crystal; symmetry; case; theory; result
BaPtCuZn; R3m; -; AM05; formation energy from the elements -0.38 eV/atom
TaPd2Ni; P4/mmm; -3.6% biaxial strain in the (001) plane, other dimensions held; GGA-PBEsol; "N(E) within ~0.2 eV of EF 1.582 states/eV per atom; mean Fermi velocity ⟨vF⟩ 1.963 10⁵ m/s; largest local magnetic moment (spin contribution) 0.000 μ_B; E_strain 66.42 meV atom⁻¹; mean biaxial stress (tension positive) -23.13 GPa"
CsAlS2; C2/c; under uniaxial strain of +2.4% in the [010] direction; MACE-MPA-0 (machine-learned potential); cell volume per atom 32.7 Å^3/atom
Sc2NiAl8; P4/mmm; -; optPBE-vdW; cell volume per atom 16.8 Å^3/atom
beta-BeO; -; (001) plane strained biaxially by -1.2%; GGA-PBEsol; "E_strain 2.972 meV atom⁻¹; mean biaxial stress (tension positive) -4.962 GPa"
MgLuCu2; Fm-3m; -; PBEsol+SOC; N(E) within ~0.2 eV of EF 0.669 states/eV per atom
Hg6S5Se; C2/m; -; optB88-vdW; N(E) within ~0.4 eV of EF 0.430 states/eV per atom
Ag3Co3Se5S; Cm; -; r²SCAN; formation energy from the elements -0.28 eV/atom